Within r2SCAN meta-GGA, Ru2NbSi [P4/mmm] is found to have an electrons per atom (filled shells, Ru 4d) of 7.4, a band centre from the Fermi level (filled shells, Ru 4d) of -3.04 eV, an electrons per atom (filled shells, Nb 4d) of 4.0, a band centre from the Fermi level (filled shells, Nb 4d) of -2.74 eV, an electrons per atom (filled shells, Si 3p) of 2.6 and a band centre from the Fermi level (filled shells, Si 3p) of -4.94 eV. PbMgCdBr6 [P-31c] was studied in r²SCAN+rVV10, where its electrons per atom (filled shells, Pb 6s) equals 2.0, its band centre from the valence band top (filled shells, Pb 6s) equals -6.39 eV, its electrons per atom (filled shells, Pb 6p) equals 1.3, its electrons per atom (filled shells, Cd 4d) equals 10, its band centre from the valence band top (filled shells, Cd 4d) equals -7.28 eV and its electrons per atom (filled shells, Br 4p) equals 5.6. CsRh2F7 [C2/c] was studied in r2SCAN meta-GGA, where its electrons per atom (filled shells, Cs 5p) equals 5.9, its band centre from the valence band top (filled shells, Cs 5p) equals -5.61 eV, its electrons per atom (filled shells, Rh 4d) equals 7.1, its band centre from the valence band top (filled shells, Rh 4d) equals -2.11 eV, its electrons per atom (filled shells, F 2p) equals 5.6 and its band centre from the valence band top (filled shells, F 2p) equals -4.54 eV. Rb3Ce3HfS8 [R-3m] was studied in r²SCAN+rVV10, where its electrons per atom (filled shells, Rb 4p) equals 6.0, its band centre from the valence band top (filled shells, Rb 4p) equals -11.81 eV, its electrons per atom (filled shells, Ce 5d) equals 1.7, its electrons per atom (filled shells, Ce 4f) equals 1.2, its band centre from the valence band top (filled shells, Ce 4f) equals -0.32 eV and its electrons per atom (filled shells, Hf 5d) equals 2.5. Ca2CuPo4O10Cl2 [P-1] was studied in r²SCAN+U, where its electrons per atom (filled shells, Cu 3d) equals 9.2, its band centre from the valence band top (filled shells, Cu 3d) equals -3.23 eV, its electrons per atom (filled shells, Po 6p) equals 1.8, its band centre from the valence band top (filled shells, Po 6p) equals -4.08 eV, its electrons per atom (filled shells, Cl 3p) equals 5.7 and its band centre from the valence band top (filled shells, Cl 3p) equals -1.71 eV. Within r2SCAN meta-GGA, Ba3Mg2In7 [R-3m] is found to have an electrons per atom (filled shells, Ba 5p) of 6.0, a band centre from the Fermi level (filled shells, Ba 5p) of -14.14 eV, an electrons per atom (filled shells, In 5s) of 1.3, a band centre from the Fermi level (filled shells, In 5s) of -5.29 eV, an electrons per atom (filled shells, In 5p) of 2.6 and a band centre from the Fermi level (filled shells, In 5p) of -2.42 eV. Within r2SCAN meta-GGA, Nb12Al3Sn [Pmmm] is found to have an electrons per atom (filled shells, Nb 4d) of 4.3, a band centre from the Fermi level (filled shells, Nb 4d) of -1.82 eV, an electrons per atom (filled shells, Al 3p) of 2.2, a band centre from the Fermi level (filled shells, Al 3p) of -2.46 eV, an electrons per atom (filled shells, Sn 5s) of 1.2 and a band centre from the Fermi level (filled shells, Sn 5s) of -8.41 eV. Within r²SCAN+rVV10, C4HN7O3 [P21/c] is found to have an electrons per atom (filled shells, N 2p) of 2.9 and a band centre from the valence band top (filled shells, N 2p) of -4.86 eV.